First-principles data

| Formula | System | Functional | Remark | Result |
|---|---|---|---|---|
| S segregated at the Σ9 (114)[1-10] symmetric tilt grain boundary in fcc Rh | one solute per 1.23 nm² of boundary area | RPBE | only its sign in r2SCAN was checked against measurements; the fracture surfaces are metastable | Rice-Wang change in the work of separation per solute atom (negative if embrittling) (solute at its most stable site on either fracture surface) -2.90 eV |
| interstitial N segregated to the IrAl(110)/WC-structured TaN(0001) interface with Ta termination of the TaN | area per solute 1.14 nm², supercell with 9:16 surface cells, rotation angle 5.9°, in-plane strains in TaN of -0.4% and -4.2% | r2SCAN | this method missed its lab check; an idealized interface, with no sites tried inside the TaN; the host has moments that may be an artifact; the conductor would break within itself first | Rice-Wang change in the work of separation per solute atom (negative if embrittling) (solute on the TaN fracture surface) -2.17 eV; change in the work of separation per area (solute on the TaN fracture surface) -0.30 J/m² |
| O at the coincidence interface of Rh(111) with Ti-terminated TiN(111) | one solute atom per 1.00 nm², matched at 16:13 surface cells, rotated by 13.9°, TiN strained by -0.4% and -0.4% | PBEsol | the same calculation in r2SCAN missed its lab check; an idealized interface, with no sites tried inside the TiN; the conductor would break within itself first | Rice-Wang change in the work of separation per solute atom (negative if embrittling) (solute on the Rh fracture surface) -0.65 eV |
| Zn substituting for Ti at the (011) twin boundary in C54 TiSi2 | one solute atom per 1.13 nm², with a the shortest axis and c the longest | r2SCAN | not checked against measurements; the fracture surfaces are metastable | Rice-Wang change in the work of separation per solute atom (negative if embrittling) (solute at its most stable site on either fracture surface) -2.05 eV; change in the work of separation per area (solute at its most stable site on either fracture surface) -0.29 J/m²; free-surface segregation energy from a substitutional site in bulk TiSi2 (negative if bound) (solute at its most stable site on either fracture surface) -2.69 eV |
| fcc Cu symmetric tilt Σ5 (210)/[001] GB with Au solute | one solute per 0.86 nm² of boundary area | r2SCAN | only its sign was checked against measurements | Rice-Wang change in the work of separation per solute atom (negative if embrittling) (solute at its most stable site on either fracture surface) -0.08 eV; change in the work of separation per area (solute at its most stable site on either fracture surface) -0.01 J/m² |
| Cl substituting for Co at the Σ5 (310)[001] symmetric tilt grain boundary in fluorite CoSi2 | one solute atom per 0.89 nm² | r2SCAN | not checked against measurements; the host has moments that may be an artifact; the fracture surfaces are metastable | Rice-Wang change in the work of separation per solute atom (negative if embrittling) (solute at its most stable site on either fracture surface) -5.02 eV; change in the work of separation per area (solute at its most stable site on either fracture surface) -0.90 J/m²; free-surface segregation energy from a substitutional site in bulk CoSi2 (negative if bound) (solute at its most stable site on either fracture surface) -5.77 eV |
| H at the coincidence-site interface formed by joining Cu(111) to Ru(0001) | 1 solute per 0.72 nm², 13:12 surface unit cell match, twist angle 16.1°, Ru strain -2.7% and -2.7% | RPBE | the same calculation in r2SCAN missed its lab check; an idealized interface, with no sites tried inside the Ru; the conductor would break within itself first | Rice-Wang change in the work of separation per solute atom (negative if embrittling) (solute on the Cu fracture surface) -0.25 eV |
| bcc Mo symmetric tilt Σ9 (221)/[1-10] GB with Ag solute | one solute per 0.89 nm² of boundary area | r2SCAN | only its sign was checked against measurements | Rice-Wang change in the work of separation per solute atom (negative if embrittling) (solute at its most stable site on either fracture surface) -1.39 eV; change in the work of separation per area (solute at its most stable site on either fracture surface) -0.25 J/m² |
| S at the Σ7 (21-30)[0001] symmetric tilt grain boundary in hcp Ru | one solute atom per 0.61 nm² | r2SCAN | only its sign was checked against measurements; the host has moments that may be an artifact | Rice-Wang change in the work of separation per solute atom (negative if embrittling) (solute at its most stable site on either fracture surface) -2.67 eV; change in the work of separation per area (solute at its most stable site on either fracture surface) -0.70 J/m² |
| P substituting for Al at the coincidence interface of Al-terminated θ-CuAl2(001) with TiN(001) | area per solute 0.72 nm², supercell with 1:4 surface cells, rotation angle 0°, in-plane strains in TiN of 0.3% and 0.3% | r2SCAN | this method missed its lab check; an idealized interface, with no sites tried inside the TiN | Rice-Wang change in the work of separation per solute atom (negative if embrittling) (solute on the CuAl2 fracture surface) -0.16 eV; change in the work of separation per area (solute on the CuAl2 fracture surface) -0.04 J/m² |
| interstitially dissolved B at the (111) twin boundary in NiSi of MnP type | one solute per 1.14 nm² of boundary area | RPBE | not checked against measurements; the cut leaves faces that lie above the crystal's plain ones | Rice-Wang change in the work of separation per solute atom (negative if embrittling) (solute left where the cleavage finds it) 0.83 eV |
| chlorine at the coincidence interface joining Cu(111) to a graphene bilayer | one solute atom per 0.66 nm², matched at 12:13 surface cells, rotated by 16.1°, graphene strained by -1.5% and -1.5% | r2SCAN+rVV10 | the same calculation in r2SCAN missed its lab check; an idealized interface, with no sites tried inside the graphene | Rice-Wang change in the work of separation per solute atom (negative if embrittling) (solute on the Cu fracture surface) -1.48 eV; change in the work of separation per area (solute on the Cu fracture surface) -0.36 J/m² |